Simulation summary

Fr2NiF4 [I4/mmm] / r2SCAN+U / formation energy per atom: -2.65 eV per atom
CoNb4C2S4 [P2/m] / r²SCAN / formation energy per atom: -0.95 eV per atom
Nb3Fe8Pt [R3m] / r²SCAN / formation energy per atom: -0.10 eV per atom
C14H18Cl2N2O2Pd [P21/c] / r2SCAN+rVV10 / formation energy per atom: -0.23 eV per atom
Mg2Pd8Zn [P4/mmm] / r²SCAN / formation energy per atom: -0.38 eV per atom
Ag6SeCl12 [R-3] / r2SCAN+rVV10 / formation energy per atom: -0.58 eV per atom
Ti3Ge [Pm-3m] / r²SCAN / formation energy per atom: -0.41 eV per atom
MnNi3Pt12 [P4/mmm] / r²SCAN / formation energy per atom: -0.19 eV per atom
C10H8O2 [P-1] / r2SCAN+rVV10 / formation energy per atom: -0.04 eV per atom
C14H11KO4 [C2/c] / r2SCAN+rVV10 / formation energy per atom: -0.39 eV per atom
Hf2MoAl [P4/mmm] / r²SCAN / formation energy per atom: -0.32 eV per atom
RbAgZrTe3 [P21/m] / r2SCAN+rVV10 / formation energy per atom: -0.95 eV per atom